Calculated properties

the aqueous cleavage of the Ge-O bond of Ge(GeH3)3-OGeH3 (a cluster model of germanium's native oxide) by H3PO4, 3 further explicit waters, etchant at 1 mol/L, associative path by ωB97M-V/SMD//B3LYP-D4 (remark: this method missed its lab check; no saddle was found, so a constrained structure stands in for it) → TS2 electronic energy (Ge-O bond breaks, vs. free reactants) -38.7 kJ/mol